First-principles data

r2SCAN on HSE06 geometries run on wurtzite GaN (space group P63mc), vacancy of Ga next to interstitial H, charge 0, spin 1, about Cs symmetry, nucleus: Ga with 4 N at 1.93 to 1.94 Å, 1.94 Å from the atom with the most spin, mean of 2 alike (remark: the isotropic part lacks core polarization; in a test radical the isotropic part was over 25% off the all-electron value) finished: gallium-69 contact hyperfine constant = -49.5 MHz, ⁶⁹Ga anisotropic hyperfine parameter b (A∥ = a + 2b) = 1.72 MHz
PBEsol on HSE06 geometries run on β-Ga2O3 (space group C2/m), C on O's site next to a vacancy of O, charge +1, spin 1/2, on the O site with 3 Ga at a mean 1.91 Å and the O site with 4 Ga at a mean 2.01 Å, about Cs symmetry, nucleus: Ga with 4 O at 1.82 to 1.86 Å, 4.47 Å from the atom with the most spin, mean of 2 alike (remark: this charge is never the stable one; the isotropic part lacks core polarization) finished: gallium-69 contact hyperfine constant = 28.8 MHz, ⁶⁹Ga anisotropic hyperfine parameter b (A∥ = a + 2b) = 1.90 MHz
HSE run on InGaZnO4 (IGZO) (space group P2/m), (F_O + F_i) complex, Ga and Zn ordered in rows, charge +1, spin 1/2, on the O site with 2 Ga and 2 Zn at a mean 1.99 Å, about C1 symmetry, nucleus: Ga with 5 O at 1.89 to 2.09 Å, 3.5 Å from the atom with the most spin (remark: the isotropic part lacks core polarization) finished: gallium-69 contact hyperfine constant = -55.8 MHz, ⁶⁹Ga anisotropic hyperfine parameter b (A∥ = a + 2b) = 1.75 MHz